Simulation summary

At the BLYP level, In6N3PAs2 (P31m) shows a density of states N(E) averaged over approximately EF ± 0.4 eV of 0.145 states/eV per atom.
At the HSE06 level, Ti3Ta2NbCu3Ru3 (Cmm2) shows a density of states N(E) averaged over approximately EF ± 0.4 eV of 0.395 states/eV per atom, a Voigt–Reuss–Hill shear modulus of 80.71 GPa, a VRH Young's modulus of 214.3 GPa, a νH of 0.327, a polycrystalline longitudinal elastic wave velocity vl of 5.541 km/s and a transverse elastic wave velocity in the polycrystal of 2.807 km/s.
At the optB86b-vdW+U level, CuO (Pnma) shows a density of states N(E) averaged over approximately EF ± 0.4 eV of 0.530 states/eV per atom.
According to LDA, CuAg2SbTe4 (Cmmm) has a density of states N(E) averaged over approximately EF ± 0.4 eV of 0.493 states/eV per atom and a highest zone-center phonon frequency of the computed cell of 142.6 cm^-1.
According to r2SCAN+SOC, YGe (P21/m) has a density of states N(E) averaged over approximately EF ± 0.4 eV of 0.468 states/eV per atom.
At the OFR2 level, CoTe2 (Pa-3) shows a density of states N(E) averaged over approximately EF ± 0.4 eV of 0.708 states/eV per atom.
According to TM, Sc6As3TeSe2 (C2/m) has a density of states N(E) averaged over approximately EF ± 0.4 eV of 0.424 states/eV per atom.
According to r²SCAN, Mg3Hf3NiPd5 (Cmm2) (pressure: 4 GPa) has a density of states N(E) averaged over approximately EF ± 0.4 eV of 0.536 states/eV per atom.